First-principles data

gas-phase dissociative electron attachment e⁻ + CrO2Et2 → Cr(O)Et2⁻ + O by PBE0-D3(BJ)//ωB97X-D3(BJ) (remark: not checked against measurements; the double hybrid and the other functionals disagree) → thermochemical onset at 0 K 3.34 eV
gas-phase dissociative ionization e⁻ + GaCl(NMe2) → GaCl + NMe2⁺ (rearranged) + 2 e⁻ by PBE0-D3(BJ)//ωB97X-D3(BJ) (remark: not checked against measurements) → thermochemical onset at 0 K 6.70 eV
gas-phase dissociative electron attachment e⁻ + AsH(OiPr)2 → AsH(OiPr) + OiPr⁻ by r²SCAN-D4//ωB97X-D3(BJ) (remark: not checked against measurements) → thermochemical onset at 0 K 1.27 eV
gas-phase ion-pair formation e⁻ + S(OiPr)2 → S(OiPr)⁻ + OiPr⁺ (rearranged) + e⁻ by PBE0-D3(BJ)//ωB97X-D3(BJ) (remark: not checked against measurements) → thermochemical onset at 0 K 6.75 eV
reaction Cr(CO)4(N2)(g) + e⁻ → Cr(CO)4(g) + N2⁺(g) + 2e⁻ by PBE0-D3(BJ)//ωB97X-D3(BJ) → thermochemical onset at 0 K 16.69 eV
gas-phase ion-pair formation e⁻ + NbCl5(SMe2) → NbCl5⁻ + Me2S⁺ + e⁻ by r²SCAN-D4//ωB97X-D3(BJ) (remark: not checked against measurements) → thermochemical onset at 0 K 6.25 eV
the gas-phase dissociative ionization e⁻ + Ru(vtms)(CO)4 → Ru(vtms)(CO)3 + CO⁺ + 2 e⁻, vtms: vinyltrimethylsilane by PBE0-D3(BJ)//ωB97X-D3(BJ) (remark: not checked against measurements) → thermochemical onset at 0 K 15.33 eV
gas-phase negative ion formation via e⁻ + WCl4Br → WCl3Br + Cl⁻ by CCSD(T)//ωB97X-D3(BJ) (remark: not checked against measurements; some of this molecule's thresholds have a large triples correction) → thermochemical onset at 0 K -0.81 eV
the gas-phase dissociative electron attachment e⁻ + CoH(cod) → Co(cod)⁻ + H, cod: 1,5-cyclooctadiene by ωB97M-V//ωB97X-D3(BJ) (remark: not checked against measurements; a ground state's spin is unsure; spin-contaminated) → thermochemical onset at 0 K 2.82 eV
the gas-phase dissociative electron attachment e⁻ + V(SMe)4 → V(SMe)3 + SMe⁻ by r²SCAN-D4//ωB97X-D3(BJ) (remark: not checked against measurements) → thermochemical onset at 0 K 1.20 eV
the gas-phase ion-pair formation e⁻ + CoF(iPr-amd) → CoF⁻ + iPr-amd⁺ (rearranged) + e⁻, iPr-amd: N,N'-diisopropylacetamidinato by r²SCAN-D4//ωB97X-D3(BJ) (remark: not checked against measurements) → thermochemical onset at 0 K 8.16 eV
the gas-phase dissociative electron attachment e⁻ + ZnMe(SiCl3) → Zn(SiCl3)⁻ + CH3 by CCSD(T)//ωB97X-D3(BJ) (remark: not checked against measurements) → thermochemical onset at 0 K 0.68 eV
the gas-phase dissociative ionization e⁻ + GaCp3 → GaCp2⁺ + Cp + 2 e⁻ by ωB97M-V//ωB97X-D3(BJ) (remark: not checked against measurements) → thermochemical onset at 0 K 8.21 eV
the gas-phase ion-pair formation e⁻ + Hnacnac → CH3NC(CH3)CHC(CH3)NH⁺ (rearranged) + CH3⁻ + e⁻, parent molecule: N,N'-dimethyl-2,4-pentanediimine (enamine) by CCSD(T)//ωB97X-D3(BJ) (remark: not checked against measurements) → thermochemical onset at 0 K 7.83 eV
gas-phase dissociative electron attachment e⁻ + SbCl2(OSiMe3) → SbCl2⁻ + OSiMe3 by B2GP-PLYP-D3(BJ)//ωB97X-D3(BJ) (remark: not checked against measurements; a ground state's spin is unsure) → thermochemical onset at 0 K 2.15 eV
gas-phase dissociative electron attachment e⁻ + SnH3(hmds) → SnH2(hmds)⁻ + H, hmds: bis(trimethylsilyl)amido by B2GP-PLYP-D3(BJ)//ωB97X-D3(BJ) (remark: not checked against measurements) → thermochemical onset at 0 K 0.76 eV
gas-phase dissociative ionization e⁻ + Zr(vinyl)(NMe2)3 → Zr(vinyl)(NMe2)2 + NMe2⁺ (rearranged) + 2 e⁻ by ωB97M-V//ωB97X-D3(BJ) (remark: not checked against measurements) → thermochemical onset at 0 K 9.54 eV
gas-phase dissociative electron attachment e⁻ + Co(CO)2(NO)(NMe3) → Co(CO)2(NO)⁻ + NMe3 by r²SCAN-D4//ωB97X-D3(BJ) (remark: not checked against measurements) → thermochemical onset at 0 K -0.76 eV
gas-phase ion-pair formation e⁻ + TeMe(NHtBu) → TeMe⁻ + NHtBu⁺ (rearranged) + e⁻ by ωB97M-V//ωB97X-D3(BJ) (remark: not checked against measurements) → thermochemical onset at 0 K 5.29 eV
gas-phase dissociative ionization e⁻ + BMe2(Me-amd) → BMe2⁺ + Me-amd + 2 e⁻, Me-amd: N,N'-dimethylacetamidinato by CCSD(T)//ωB97X-D3(BJ) (remark: not checked against measurements) → thermochemical onset at 0 K 11.23 eV
gas-phase dissociative ionization e⁻ + Y(NH2)(NEtMe)2 → Y(NH2)(NEtMe)⁺ (rearranged) + NEtMe + 2 e⁻ by PBE0-D3(BJ)//ωB97X-D3(BJ) (remark: not checked against measurements) → thermochemical onset at 0 K 8.53 eV
gas-phase dissociative electron attachment e⁻ + Ti(OMe)4(OMe2) → Ti(OMe)3(OMe2) + OCH3⁻ by r²SCAN-D4//ωB97X-D3(BJ) (remark: not checked against measurements) → thermochemical onset at 0 K 2.73 eV
the gas-phase dissociative electron attachment e⁻ + Si(OMe)3(dmae) → Si(OMe)2(dmae)⁻ (rearranged) + OCH3, dmae: 2-dimethylaminoethoxo by B2GP-PLYP-D3(BJ)//ωB97X-D3(BJ) (remark: not checked against measurements) → thermochemical onset at 0 K 3.98 eV
gas-phase ion-pair formation e⁻ + HfBr(NMe2)2 → HfBr(NMe2)⁻ + NMe2⁺ (rearranged) + e⁻ by B2GP-PLYP-D3(BJ)//ωB97X-D3(BJ) (remark: not checked against measurements) → thermochemical onset at 0 K 9.04 eV
gas-phase dissociative ionization e⁻ + MnCp(CO)(N2) → MnCp(N2)⁺ + CO + 2 e⁻ by B2GP-PLYP-D3(BJ)//ωB97X-D3(BJ) (remark: not checked against measurements; a ground state's spin is unsure; spin-contaminated) → thermochemical onset at 0 K 6.64 eV
gas-phase dissociative ionization e⁻ + GaMe2(hmds) → GaMe(hmds) + CH3⁺ + 2 e⁻, hmds: bis(trimethylsilyl)amido by ωB97M-V//ωB97X-D3(BJ) (remark: not checked against measurements) → thermochemical onset at 0 K 12.97 eV
gas-phase dissociative ionization e⁻ + SbH(NEtMe)2 → SbH(NEtMe) + NEtMe⁺ (rearranged) + 2 e⁻ by ωB97M-V//ωB97X-D3(BJ) (remark: not checked against measurements) → thermochemical onset at 0 K 7.31 eV
gas-phase dissociative electron attachment e⁻ + Sc(vinyl)3 → Sc(vinyl)2 + C2H3⁻ by CCSD(T)//ωB97X-D3(BJ) (remark: not checked against measurements) → thermochemical onset at 0 K 3.14 eV
gas-phase dissociative ionization e⁻ + Sn(Me-amd)2 → Sn(Me-amd)⁺ + Me-amd + 2 e⁻, Me-amd: N,N'-dimethylacetamidinato by B2GP-PLYP-D3(BJ)//ωB97X-D3(BJ) (remark: not checked against measurements) → thermochemical onset at 0 K 8.86 eV
gas-phase dissociative electron attachment e⁻ + Pd(MeCp)(allyl) → Pd(allyl) + MeCp⁻ by r²SCAN-D4//ωB97X-D3(BJ) (remark: not checked against measurements) → thermochemical onset at 0 K 1.67 eV
electron-impact appearance of THF⁺ from gaseous Pt(CO)2(thf), with neutral Pt(CO)2 and 2 e⁻ as co-products, thf: tetrahydrofuran by PBE0-D3(BJ)//ωB97X-D3(BJ) (remark: not checked against measurements) → thermochemical onset at 0 K 9.36 eV
gas-phase ion-pair formation e⁻ + Pt(OH)(acac) → Pt(OH)⁺ + acac⁻ + e⁻, acac: acetylacetonato by PBE0-D3(BJ)//ωB97X-D3(BJ) (remark: not checked against measurements) → thermochemical onset at 0 K 9.93 eV